DD-r2SCAN predicts that Mg at the Si position paired with interstitial C (Mg$_{Si}$–C$_{i}$) in 4H-CSi (Si k-site, spin moment 0 μB at q = +2, 1 μB at q = +1, not the ground-state structure at q = +2 but a metastable one) (remark: it has rearranged away from the named sites; the same atoms are lower as another defect) has an offset ΔQ of the potential energy curve minima for charge states +2 and +1 of 1.06 amu^½ Å and a largest single-atom relaxation between charge states +2 and +1 of 0.13 Å. DD-r2SCAN predicts that Sn at the Hf position paired with H in an interstitial position (Sn$_{Hf}$–H$_{i}$) in monoclinic HfO$_{2}$ (spin state with total moment 0 μB for defect charge -1 and 1 μB for defect charge -2, metastable form of the defect at charge -2) (remark: one charge is never the lowest (negative U); the pair isn't bound at some charges) has an offset ΔQ of the potential energy curve minima for charge states -1 and -2 of 2.27 amu^½ Å and a largest single-atom relaxation between charge states -1 and -2 of 0.24 Å. hybrid DFT (HSE06) gives interstitial Al (Al$_{i}$) in alpha-Al$_{2}$O$_{3}$ (R-3c) (spin state with total moment 1 μB for defect charge 0 and 0 μB for defect charge -1, metastable form of the defect at charge -1) an offset ΔQ of the potential energy curve minima for charge states 0 and -1 of 2.33 amu^½ Å and a largest single-atom relaxation between charge states 0 and -1 of 0.27 Å.